Within ωB97M-V//ωB97X-D3(BJ), the gas-phase dissociative ionization e⁻ + Ru(allyl)Br → RuBr⁺ + allyl + 2 e⁻ (remark: not checked against measurements) is found to have a thermochemical threshold energy at 0 K of 11.11 eV.
Within B2GP-PLYP-D3(BJ)//ωB97X-D3(BJ), the gas-phase dissociative ionization e⁻ + AlMe2(SiCl3) → AlMe(SiCl3)⁺ + CH3 + 2 e⁻ (remark: not checked against measurements) is found to have a thermochemical threshold energy at 0 K of 9.99 eV.
e + ZnCl$_{2}$(PH$_{3}$) → PH$_{3}$ + ZnCl$_{2}$+ + 2e (dissociative ionization, gas phase) was studied in PBE0-D3(BJ)//ωB97X-D3(BJ) (remark: not checked against measurements), where its thermochemical threshold energy at 0 K equals 11.89 eV.
the electron-attachment-induced cleavage of vapor-phase CHF$_{2}$CHF$_{2}$ into neutral CHF$_{2}$CHF and the atomic fluorine anion (parent molecule: 1,1,2,2-tetrafluoroethane) was studied in r2SCAN-D4//ωB97X-D3(BJ) (remark: not checked against measurements), where its thermochemical threshold energy at 0 K equals 1.63 eV.
Within B2GP-PLYP-D3(BJ)//ωB97X-D3(BJ), the gas-phase dissociative ionization e⁻ + Co(SiH3)(CO)2 → Co(SiH3)(CO)⁺ + CO + 2 e⁻ (remark: not checked against measurements; a ground state's spin is unsure) is found to have a thermochemical threshold energy at 0 K of 8.65 eV.
the gas-phase dissociative electron attachment e⁻ + SeH(NHMe) → Se(NHMe)⁻ + H was studied in r2SCAN-D4//ωB97X-D3(BJ) (remark: not checked against measurements), where its thermochemical threshold energy at 0 K equals 1.38 eV.
Within B2GP-PLYP-D3(BJ)//ωB97X-D3(BJ), the gas-phase dissociative ionization e⁻ + OMCTS → C8H23O4Si4 (SMILES [CH2][Si]1(C)O[Si](C)(C)O[Si](C)(C)O[Si](C)(C)O1) + H⁺ + 2 e⁻ (parent molecule: octamethylcyclotetrasiloxane) (remark: not checked against measurements) is found to have a thermochemical threshold energy at 0 K of 17.82 eV.
Within r2SCAN-D4//ωB97X-D3(BJ), the gas-phase ion-pair formation e⁻ + Ga(hfac) → Ga⁺ + hfac⁻ + e⁻ (hfac: hexafluoroacetylacetonato) (remark: not checked against measurements) is found to have a thermochemical threshold energy at 0 K of 6.75 eV.
Within r2SCAN-D4//ωB97X-D3(BJ), the gas-phase dissociative ionization e⁻ + AlMe → Al + CH3⁺ + 2 e⁻ (remark: not checked against measurements) is found to have a thermochemical threshold energy at 0 K of 12.95 eV.
the electron-induced heterolytic cleavage B$_{2}$Br$_{4}$ → BBr$_{2}$BBr⁺ + Br⁻ in the gas phase (parent molecule: diboron tetrabromide) was studied in CCSD(T)//ωB97X-D3(BJ) (remark: not checked against measurements), where its thermochemical threshold energy at 0 K equals 8.06 eV.
the gas-phase dissociative electron attachment e⁻ + ZnMe(hmds) → Zn(hmds)⁻ + CH3 (hmds: bis(trimethylsilyl)amido) was studied in PBE0-D3(BJ)//ωB97X-D3(BJ) (remark: not checked against measurements), where its thermochemical threshold energy at 0 K equals 1.48 eV.
Within B2GP-PLYP-D3(BJ)//ωB97X-D3(BJ), the gas-phase dissociative electron attachment e⁻ + Si2H5Cl → Si2H5 + Cl⁻ (parent molecule: chlorodisilane) (remark: not checked against measurements) is found to have a thermochemical threshold energy at 0 K of 0.95 eV.